copper (R-3m)
functional: AM05
D(E) averaged from about 0.2 eV below to about 0.2 eV above E<sub>F</sub>: 0.304 states/eV per atom
average Fermi velocity: 10.11 10⁵ m/s

LaNiCu<sub>2</sub> (R-3m), at the lattice parameters of SrNiCu<sub>2</sub>
functional: HSE
D(E) averaged from about 0.2 eV below to about 0.2 eV above E<sub>F</sub>: 0.677 states/eV per atom
average Fermi velocity: 3.001 10⁵ m/s

RbAgZnO<sub>2</sub> (I4mm)
functional: GGA-PBEsol
D(E) averaged from about 0.2 eV below to about 0.2 eV above E<sub>F</sub>: 0.087 states/eV per atom

γ-SrRh<sub>2</sub>As<sub>2</sub>
functional: r²SCAN
D(E) averaged from about 0.2 eV below to about 0.2 eV above E<sub>F</sub>: 0.621 states/eV per atom
direction-averaged Drude plasma frequency: 4.236 eV
intraband plasma frequency ω<sub>p</sub> (E ∥ ab): 4.220 eV
Drude ħω_p (c-axis component): 4.269 eV
orientation-averaged ρλ product: 14.60 10⁻¹⁶ Ω m²
ρλ figure of merit for basal-plane transport: 13.99 10⁻¹⁶ Ω m²

cobalt disilicide (P4/mmm)
functional: r²SCAN
D(E) averaged from about 0.2 eV below to about 0.2 eV above E<sub>F</sub>: 0.415 states/eV per atom
average Fermi velocity: 3.739 10⁵ m/s
near-E<sub>F</sub> spin polarization: -62.24 %
largest local spin magnetic moment μ<sub>spin</sub>: 0.518 μ_B

Ir<sub>2</sub>RhPt (Pmm2)
functional: rMS-RPBEl
D(E) averaged from about 0.2 eV below to about 0.2 eV above E<sub>F</sub>: 1.034 states/eV per atom
average Fermi velocity: 4.556 10⁵ m/s

WNiCuAl (F-43m)
functional: r²SCAN
D(E) averaged from about 0.2 eV below to about 0.2 eV above E<sub>F</sub>: 0.943 states/eV per atom
average Fermi velocity: 2.803 10⁵ m/s
G<sub>Hill</sub>: 41.90 GPa
modulus of elasticity (Hill average): 117.9 GPa
stiffness matrix element C11: 225.6 GPa
stiffness matrix element C12: 204.1 GPa

ScAgGa (P-6m2), under uniaxial strain of +1.5% in the [1-100] direction, other dimensions fixed
functional: rSCAN
D(E) averaged from about 0.2 eV below to about 0.2 eV above E<sub>F</sub>: 0.695 states/eV per atom
average Fermi velocity: 4.350 10⁵ m/s
ΔE vs. the undeformed cell: 2.467 meV per atom
σ (uniaxial, tension positive): 2.913 GPa

Ga<sub>2</sub>C (P6<sub>3</sub>/mmc)
functional: WC
D(E) averaged from about 0.2 eV below to about 0.2 eV above E<sub>F</sub>: 0.100 states/eV per atom

BaZnCd<sub>3</sub> (I4mm), at the lattice parameters of BaZnIn<sub>3</sub>
functional: r2SCAN+SOC
D(E) averaged from about 0.2 eV below to about 0.2 eV above E<sub>F</sub>: 0.670 states/eV per atom

ZrWMo<sub>2</sub> (Fm-3m)
functional: r²SCAN
D(E) averaged from about 0.2 eV below to about 0.2 eV above E<sub>F</sub>: 0.760 states/eV per atom
average Fermi velocity: 6.379 10⁵ m/s
direction-averaged Drude plasma frequency: 7.741 eV
orientation-averaged ρλ product: 6.572 10⁻¹⁶ Ω m²

Y<sub>3</sub>NbN<sub>4</sub> (Cmmm)
functional: r2SCAN+SOC
D(E) averaged from about 0.2 eV below to about 0.2 eV above E<sub>F</sub>: 0.239 states/eV per atom

MnAu<sub>2</sub> (I4/mmm)
functional: HISS
D(E) averaged from about 0.2 eV below to about 0.2 eV above E<sub>F</sub>: 0.287 states/eV per atom
near-E<sub>F</sub> spin polarization: -21.39 %
largest local spin magnetic moment μ<sub>spin</sub>: 4.542 μ_B
measured: ordered moment 3.04 μB (tetragonal, for Mn, 290 K)

Nb<sub>2</sub>SnS<sub>2</sub>Se<sub>4</sub> (P3m1)
functional: LDA
D(E) averaged from about 0.2 eV below to about 0.2 eV above E<sub>F</sub>: 0.508 states/eV per atom

Mo<sub>2</sub>Ru (Cmme)
functional: HSE
D(E) averaged from about 0.2 eV below to about 0.2 eV above E<sub>F</sub>: 0.665 states/eV per atom

TiNbNi<sub>2</sub>Zn<sub>2</sub> (P-3m1), under uniaxial strain of +2% in the [1-100] direction
functional: optB88-vdW
D(E) averaged from about 0.2 eV below to about 0.2 eV above E<sub>F</sub>: 0.471 states/eV per atom